Computed values

Compound; Theory; Shortest bond from adsorbate Ir to surface Ir [Å]; Shortest bond from adsorbate F to surface Ir [Å]; Longest Ir-F bond length within the adsorbate [Å]
IrF3 adsorbed on Ir(111); rev-vdW-DF2; 2.47; 2.18; 2.02